Within rev-vdW-DF2, the reaction Cu(dmap)2(g) + 4 [AlH(CH3)2]2(g) → CuAl2(s) + 2 Al(dmap)(CH3)2(g) + 4 Al(CH3)3(g) + 4 H2(g) (dmap: 1-dimethylamino-2-propoxide) (remark: this method missed its lab check, putting depositions too far uphill) is found to have a reaction energy without zero-point or thermal corrections of -2.70 eV, a ΔG at 200 °C with each gas at 1 bar of -6.12 eV, a ΔG at 300 °C with each gas at 1 bar of -6.78 eV and a ΔG at 400 °C with each gas at 1 bar of -7.44 eV.
A Ga atom (neighbours O at 1.82, 1.84, 1.87 and 1.88 Å; nearest metal Ga at 3.08 Å; 4.75 Å from the defect) at an O vacancy (charge +1; the missing O was bonded to 1 Ga and 2 Zn; nearest metals Ga at 1.9 Å, Zn at 2.3 Å, Zn at 2.3 Å, Zn at 3.1 Å and In at 3.7 Å) in a-InGaZnO4 at a low density of 5.24 g/cm³ was studied in r2SCAN (remark: not checked against measurements; a learned potential made the glass; this method's Ga and In couplings were 30 to 70% too small in two measured radicals; the isotropic part lacks core polarization; this form is never the stable one in HSE06), where its isotropic average Tr(A)/3 of the ⁶⁹Ga hyperfine tensor equals 117 MHz, its ⁶⁹Ga hyperfine tensor eigenvalue closest to zero equals 113 MHz, its ⁶⁹Ga hyperfine principal value (intermediate in magnitude) equals 113 MHz and its largest-magnitude principal value of the ⁶⁹Ga hyperfine tensor equals 126 MHz.
the gas-phase dissociative ionization e⁻ + MoMeF4 → MoF4 + CH3⁺ + 2 e⁻ was studied in CCSD(T)//ωB97X-D3(BJ) (remark: not checked against measurements), where its thermochemical threshold at 0 K equals 11.70 eV.
Within PBEsol on HSE06 geometries, a substitutional Sb impurity at the N site in β-trisilicon tetranitride (charge -1, spin 1/2, on the N site with 3 Si at a mean 1.74 Å, about Cs symmetry, nucleus: N with 3 Si at 1.76 to 1.77 Å, 2.36 Å from the atom with the most spin) (remark: this charge is never the stable one) is found to have an isotropic ¹⁴N hfcc of 3.96 MHz, a ¹⁴N anisotropic hyperfine constant b (A∥ = a + 2b) of 1.42 MHz, a quadrupolar coupling constant CQ for nitrogen-14 of -1.37 MHz and an integrated spin magnetization in the atom's Voronoi volume of 0.042 electrons.
Within r2SCAN, interstitial O at an asymmetric Σ75 (3 -4 0)/(2 -11 10) GB in fcc Ir, 52.2° (MLIP stability rank 3/132 (rank 1 most stable), solute coverage 0.9 atoms/nm²) is found to have a minimum O-Ir internuclear distance of 2.04 Å, a Bader charge qB of the O impurity of -0.92 e and a Voronoi volume of the O solute of 12.6 Å^3.
Within r2SCAN+rVV10, the reaction HF(g) → F(surface) + 1/2 H2(g) on initially bare Mo(110), after adsorbing 7.2 F per nm² (0.84 nm² cell) (remark: this method missed its lab check) is found to have an average ΔE of reaction over the coverage range from zero to the present coverage of -1.57 eV.
Within optB88-vdW//rev-vdW-DF2, scission of chemisorbed SiH4 into adsorbed SiH3 and adsorbed H on CsCl-type RuSi(110) with Ru/Si termination (remark: not checked against measurements) is found to have a ΔE of reaction with adsorbates at infinite separation of -0.03 eV.
The reaction 1/2 Cl2(g) → Cl(surface) on silicon (111) surface, fully chlorine-terminated with one Cl per top Si atom, after adsorbing 6.9 Cl per nm² (1.15 nm² surface cell) was studied in RPA@PBEsol//r2SCAN+rVV10 (remark: r2SCAN+rVV10 missed its lab check on metals; a rebuilt layer, which a real surface needn't reach), where its average ΔE of reaction over the coverage range from zero to the present coverage equals -1.11 eV.
Within r2SCAN, a Ga atom (bonded to 5 O; 3.99 Å from the defect) at interstitial H (charge -1; as H on metal; nearest metals Ga at 1.5 Å, Zn at 2.6 Å, Ga at 3.0 Å, Ga at 3.0 Å and Ga at 3.1 Å) in a-InGaZnO (In:Ga:Zn = 1:3:2) (remark: such values missed their lab check; a learned potential made the glass; usually not the lowest form at this charge) is found to have a ⁷¹Ga QCC (C_Q) of -12.6 MHz and an asymmetry ηQ of the quadrupole coupling tensor of 0.11.
Within G0W0@r2SCAN + r2SCAN relaxation energies, a substitutional Sb impurity at the Mg site in magnesium monoxide (remark: an unsure finite-size correction; the host's gap may be too narrow; not converged with the cell's size; not checked against measurements) is found to have an E(+3/+1) - E_VBM of 3.74 eV.
Within r2SCAN, S-decorated O vacancy near the interface of amorphous SiO2 on amorphous InGaZnO4 (1.2 angstroms inside the InGaZnO4 (amorphous) from interface 2) (remark: one site in one model; not checked against measurements) is found to have an energy gain on capture of a free S atom (positive if bound) without change of the charge state 0 of 5.02 eV and a binding energy of S relative to a free S atom (positive if bound), Fermi level at the CBM of amorphous InGaZnO4 of 5.02 eV.
Within RPBE//rev-vdW-DF2, the reaction TaH3Cp2* + H* → TaH3(Cp)* + CpH* on Si-terminated TaSi2(10-12) (remark: a lower path, on which other bonds change too, may exist; only an estimate, as no saddle converged; further bonds break past the saddle) is found to have an Ea relative to separately adsorbed reactants of 2.01 eV.